Computed values

According to r²SCAN+rVV10 on rev-vdW-DF2 geometries, an ordered monolayer of the amine C6H7N (R-NH2 → RNH2*, R = phenyl) on bare tetragonal SrTiO3(001), TiO2-ended (1-molecule cell, 3.3 molecules/nm²) (remark: not checked against measurements) has a monolayer formation energy per molecule from the uncoated substrate and the vapor (negative values favorable) of -1.50 eV.
According to optB88-vdW on rev-vdW-DF2 geometries, an ordered monolayer of the carboxylic acid C19H38O2 (R-COOH → RCOO* + H*, R = octadecyl, H* on a surface anion) on hexagonal La<sub>2</sub>O<sub>3</sub>, clean (0001) surface (2-molecule cell, 3.74 molecules/nm²) (remark: not checked against measurements; includes a rearrangement of the surface) has a monolayer formation energy per molecule from the uncoated substrate and the vapor (negative values favorable) of -4.14 eV.
According to optB88-vdW on rev-vdW-DF2 geometries, an ordered monolayer of the amine C18H39N (R-NH2 → RNH2*, R = octadecyl) on bare CoSi2(111), ending in a Si-Co-Si trilayer (2-molecule cell, 5.47 molecules/nm²) (remark: not checked against measurements; not every molecule is bonded to the surface) has a monolayer formation energy per molecule from the uncoated substrate and the vapor (negative values favorable) of -1.36 eV.
At the BEEF-vdW on rev-vdW-DF2 geometries level, an ordered monolayer of the carboxylic acid C12H24O2 (R-COOH → RCOO* + ½ H2, R = undecyl) on pristine Au(111) (1-molecule cell, 4.58 molecules/nm²) (remark: not checked against measurements; without the herringbone reconstruction) shows a monolayer formation energy per molecule from the uncoated substrate and the vapor (negative values favorable) of -0.19 eV and a work function of the bare surface of 5.34 eV.
According to rev-vdW-DF2, an ordered monolayer of the thiol C11H25NS (R-SH → RS* + H*, R = 11-aminoundecyl, H* on a surface anion) on unmodified AlN (10-10) surface (2-molecule cell, 4.32 molecules/nm²) (remark: not checked against measurements) has a monolayer formation energy per molecule from the uncoated substrate and the vapor (negative values favorable) of -3.93 eV and an area-normalized reaction energy with respect to the uncoated substrate and the vapor (negative values favorable) of -17.0 eV/nm².
At the rev-vdW-DF2 level, an ordered monolayer of the carboxylic acid C7H5F9O2 (R-COOH → RCOO* + H*, R = 1H,1H,2H,2H-perfluorohexyl, H* on a surface anion) on bare SnO<sub>2</sub>(110) in the rutile structure (2-molecule cell, 3.11 molecules/nm²) (remark: not checked against measurements; sensitive to the slab's thickness) shows a monolayer formation energy per molecule from the uncoated substrate and the vapor (negative values favorable) of -2.69 eV and an area-normalized reaction energy with respect to the uncoated substrate and the vapor (negative values favorable) of -8.4 eV/nm².
At the r²SCAN+rVV10 on rev-vdW-DF2 geometries level, an ordered monolayer of the phosphonic acid C6H6F9O3P (R-PO(OH)2 → RPO3H* + H*, R = 1H,1H,2H,2H-perfluorohexyl, H* on a surface anion) on bare TiO<sub>2</sub>(110) in the rutile structure (2-molecule cell, 3.49 molecules/nm²) (remark: not checked against measurements; sensitive to the slab's thickness; protons moved, so the layer isn't quite the equation's product) shows a monolayer formation energy per molecule from the uncoated substrate and the vapor (negative values favorable) of -2.95 eV.
At the optB88-vdW on rev-vdW-DF2 geometries level, an ordered monolayer of the thiol C4H10S (R-SH → RS* + ½ H2, R = butyl) on pristine Re(0001) (2-molecule cell, 4.36 molecules/nm²) (remark: not checked against measurements) shows a monolayer formation energy per molecule from the uncoated substrate and the vapor (negative values favorable) of -2.31 eV.
According to rev-vdW-DF2, an ordered monolayer of the thiol C11H24S (R-SH → RS* + ½ H2, R = undecyl) on pristine Ni(111) (2-molecule cell, 5.5 molecules/nm²) (remark: not checked against measurements) has a monolayer formation energy per molecule from the uncoated substrate and the vapor (negative values favorable) of -2.51 eV, an area-normalized reaction energy with respect to the uncoated substrate and the vapor (negative values favorable) of -13.8 eV/nm² and a work function of the bare surface of 5.37 eV.
According to BEEF-vdW on rev-vdW-DF2 geometries, an ordered monolayer of the alcohol C8H18O (R-OH → RO* + H*, R = octyl, H* on a surface anion) on pristine α-Al<sub>2</sub>O<sub>3</sub>(1-102) (1-molecule cell, 4.11 molecules/nm²) (remark: not checked against measurements) has a monolayer formation energy per molecule from the uncoated substrate and the vapor (negative values favorable) of -1.92 eV.
According to rev-vdW-DF2, an ordered monolayer of the alkyne C12H5F17 (R-C≡CH → RCC* + ½ H2, R = 1H,1H,2H,2H-perfluorodecyl) on pristine Ag(111) (1-molecule cell, 2.32 molecules/nm²) (remark: not checked against measurements) has a monolayer formation energy per molecule from the uncoated substrate and the vapor (negative values favorable) of -0.66 eV, an area-normalized reaction energy with respect to the uncoated substrate and the vapor (negative values favorable) of -1.5 eV/nm² and a work function of the bare surface of 4.77 eV.
According to optB88-vdW on rev-vdW-DF2 geometries, an ordered monolayer of the sulfonic acid C18H38O3S (R-SO3H → RSO3* + ½ H2, R = octadecyl) on pristine Rh(111) (1-molecule cell, 4.02 molecules/nm²) (remark: not checked against measurements) has a monolayer formation energy per molecule from the uncoated substrate and the vapor (negative values favorable) of -3.32 eV.
According to r²SCAN+rVV10 on rev-vdW-DF2 geometries, an ordered monolayer of the silanetriol C11H26O3Si (O-H* + R-Si(OH)3 → O-Si(OH)2R* + H2O, R = undecyl) on 4H-SiC(0001) slab whose top Si atoms each carry one OH (2-molecule cell, 4.88 molecules/nm²) (remark: not checked against measurements; on the hexagonally stacked one of this polytype's two terraces; the silanes aren't cross-linked) has a monolayer formation energy per molecule from the uncoated substrate and the vapor (negative values favorable) of -0.72 eV.
According to BEEF-vdW on rev-vdW-DF2 geometries, an ordered monolayer of the phosphonic acid C7H9O3P (R-PO(OH)2 → RPO3H* + ½ H2, R = benzyl) on bare Pt(111) (4.28 molecules per nm², 2 per cell) (remark: not checked against measurements) has a monolayer formation energy per molecule from the uncoated substrate and the vapor (negative values favorable) of -0.33 eV and a work function of the bare surface of 5.92 eV.
According to BEEF-vdW on rev-vdW-DF2 geometries, an ordered monolayer of the amine C18H39N (R-NH2 → RNH2*, R = octadecyl) on bare WC(0001), ending in W (5.47 molecules per nm², 2 per cell) (remark: not checked against measurements) has a monolayer formation energy per molecule from the uncoated substrate and the vapor (negative values favorable) of -1.86 eV and a work function of the bare surface of 5.09 eV.
According to r²SCAN+rVV10 on rev-vdW-DF2 geometries, an ordered monolayer of the phosphonic acid C2H7O3P (R-PO(OH)2 → RPO3H* + ½ H2, R = ethyl) on bare Al(111) (3.63 molecules per nm², 1 per cell) (remark: not checked against measurements; a thicker slab binds a little more weakly) has a monolayer formation energy per molecule from the uncoated substrate and the vapor (negative values favorable) of -2.66 eV.